rMS-RPBEl predicts that a neutral Al vacancy (next to 4 As) in Al5As3Se3 [Pm] (33-atom cell) (remark: doubtful: the moment doesn't fit the electron count, so bands are partly filled on this k-mesh) has a net magnetic moment of the simulation cell (spin only) of 2.666 μB and a largest single-site spin moment (m_max) of 0.254 μB. r²SCAN gives the point defect V(N)^× in GaAl4NAs4 [Cm] (50-atom host supercell) a net magnetic moment of the simulation cell (spin only) of 1 μB and a largest single-site spin moment (m_max) of 0.054 μB. r²SCAN gives the point defect Se(Br) (5-fold site) in CsBeBr3 [C2/m] (1/24 substitution) a net magnetic moment of the simulation cell (spin only) of 1 μB and a largest single-site spin moment (m_max) of 0.440 μB. r²SCAN gives Cd substituting for Zn in FeZnO3 [R-3] (1 in 8) a net magnetic moment of the simulation cell (spin only) of 32 μB. r2SCAN+rVV10 predicts that the point defect Mo(Sn) in diamond cubic Sn (1/32 substitution) has a net magnetic moment of the simulation cell (spin only) of 2.005 μB and a largest single-site spin moment (m_max) of 1.899 μB. HSE12 predicts that Cl substituting for S (site 2 of 3) in Mo3VS6Se2 [P-6m2] (1 in 18) has a net magnetic moment of the simulation cell (spin only) of 2.128 μB and a largest single-site spin moment (m_max) of 1.419 μB. EV93 gives Co substituting for In in chalcopyrite CuInSe2 [I-42d] (1 in 10) a net magnetic moment of the simulation cell (spin only) of 2.003 μB and a largest single-site spin moment (m_max) of 2.132 μB. r2SCAN+D3(BJ) predicts that the point defect Sb(S) (4-fold site) in Bi2OS2 [Cmme] (1/12 substitution) (remark: doubtful) has a net magnetic moment of the simulation cell (spin only) of 0.173 μB and a largest single-site spin moment (m_max) of 0.059 μB. HSE predicts that the point defect V(Ge)^× in ordered Ge0.125Si0.875 [P-4m2] (64-atom host supercell) (remark: doubtful) has a net magnetic moment of the simulation cell (spin only) of 0.000 μB. GGA-PBEsol gives the point defect Pb(Cr) in Zn2CrAl3O8 [R-3m] (1/4 substitution) (remark: doubtful: two programs disagree under PBEsol) a net magnetic moment of the simulation cell (spin only) of 8.021 μB. GGA-PBEsol gives Lu substituting for Hf (site 2 of 2) in Hf3N4 [C2/m] (1 in 12) (remark: doubtful) a net magnetic moment of the simulation cell (spin only) of 0.491 μB and a largest single-site spin moment (m_max) of 0.051 μB. GGA-PBEsol gives the point defect Ga(Ta) in double perovskite Sr2AlTaO6 (1/4 substitution) (remark: doubtful: the moment doesn't fit the electron count, so bands are partly filled on this k-mesh) a net magnetic moment of the simulation cell (spin only) of 1.215 μB and a largest single-site spin moment (m_max) of 0.100 μB. vdW-DF-cx gives the point defect Cd(In) in La3InO6 [Cmc21] (1/4 substitution) a net magnetic moment of the simulation cell (spin only) of 1 μB and a largest single-site spin moment (m_max) of 0.498 μB. r²SCAN gives Mn substituting for Ta in Ba4Ta2O9 [P63/m] (1 in 4) a net magnetic moment of the simulation cell (spin only) of 2 μB and a largest single-site spin moment (m_max) of 1.865 μB. GGA-PBEsol predicts that the point defect Nb(Ag) in wurtz-stannite Ag2CdSiS4 (1/8 substitution) has a net magnetic moment of the simulation cell (spin only) of 3.926 μB and a largest single-site spin moment (m_max) of 1.728 μB. GGA-PBEsol gives the point defect Pd(Co) (8-fold site) in Ru3Co3Ni2Al4 [P2/m] (x_Pd = 16.7%) (remark: doubtful) a net magnetic moment of the simulation cell (spin only) of 3.172 μB.